Within DFT-r2SCAN, orthorhombic PdY2Se [Cmcm, No. 63] is found to have a shortest Y–Se distance of 2.89 Å and a shortest Y–Pd distance of 2.91 Å.
Within r2SCAN+rVV10, monoclinic Al2HgCl8 [C2/c, No. 15] is found to have a shortest Al–Cl distance of 2.10 Å and a shortest Hg–Cl distance of 2.65 Å.
Within r2SCAN+rVV10, monoclinic C9H7N7 [Pc, No. 7] is found to have a shortest H–N distance of 1.04 Å, a shortest C–H distance of 1.08 Å, a dNN(N–N) of 1.29 Å, a shortest C–N distance of 1.30 Å and a dNN(C–C) of 1.38 Å.
Within DFT-r2SCAN, hexagonal In3Sc10Sb3 [P-62m, No. 189] is found to have a shortest Sc–In distance of 2.89 Å and a shortest Sc–Sb distance of 2.89 Å.
monoclinic AgMnP2O8 [C2/m, No. 12] was studied in r2SCAN+U, where its shortest P–O distance equals 1.51 Å, its shortest Mn–O distance equals 1.85 Å and its shortest Ag–O distance equals 2.07 Å.
Na4Ni(P2O7)F2 [Imma] was studied in r2SCAN+U, where its shortest P–O distance equals 1.51 Å, its shortest Ni–F distance equals 1.98 Å, its shortest Na–F distance equals 2.11 Å and its shortest Na–O distance equals 2.30 Å.